Simulation summary

CuAl2BO6 (No. 62)
functional: r²SCAN+U
crystallographic density Dx: 4.36 g/cc
ΔE vs. competing phases: 81 meV/atom

La4PtSe3 (No. 65), point defect V_Se^0
functional: r²SCAN+rVV10
vacancy-induced Δμ_tot: 0.00 μ_B

Cs3NaCd4Te6 (No. 22)
functional: r²SCAN+rVV10
total magnetic moment per atom: 0.00 Bohr magnetons per atom

Sc23MoSe24S24 (No. 1)
functional: r2SCAN
bulk modulus: 55 GPa

Ni4Cu7Ga (No. 173)
functional: r2SCAN
bulk modulus: 180 GPa

zircon scandium vanadate, ion: H, by: interstitial, directions: 3
functional: HSE06 (on a learned potential's structures, which DFT didn't relax again where its forces were small, with any size correction from that potential's own relaxations, and in HSE06's lattice)
HSE06 3D percolation barrier for interstitial H migration: 0.60 eV

PdAu7 (No. 139)
functional: r2SCAN
calculated band gap: 0.00 eV

Rb2CaCdF6 (No. 26)
functional: DD-r²SCANH with spin-orbit coupling
calculated band gap: 9.55 eV

YSbI6 (R3)
functional: r²SCAN+rVV10
total magnetic moment per atom: 0.00 Bohr magnetons per atom

Mn2CoAs3 (No. 166)
functional: r2SCAN
crystallographic density Dx: 6.68 g/cc
ΔE vs. competing phases: 28 meV/atom
cohesive energy (E_coh): 3.65 eV atom⁻¹
density of states at the Fermi energy: 0.29 per eV per atom

PuV2O7 (No. 205)
functional: HSE06
calculated band gap: 3.01 eV

Ca2BiAt (No. 194)
functional: r²SCAN+rVV10
atomic volume: 36.4 A^3/atom

CuPt-type InGaAs2
functional: r2SCAN
atomic volume: 25.6 A^3/atom

K2Mg7Sn2As8 (P-4m2)
functional: r²SCAN+rVV10
total magnetic moment per atom: 0.00 Bohr magnetons per atom

NiVO3 (No. 2)
functional: r2SCAN
modulus of elasticity in shear: 91 GPa
modulus of elasticity in tension: 237 GPa

SrIrSb (P213)
functional: r2SCAN
atomic volume: 27.4 A^3/atom